| compound | symmetry | case | functional | remark | result |
|---|---|---|---|---|---|
| SnSiO4 | Cmmm | +0.5% uniaxial strain along [100] | DFT (PBE) | without LO-TO splitting | maximum zone-center phonon frequency (no LO-TO splitting) 798 cm⁻¹ |
| AlB2N3 | P3m1 | - | PET-MAD-S 1.6 (machine-learned potential) | doubtful: it includes the strain energy of another functional's geometry | formation energy -0.78 eV per atom |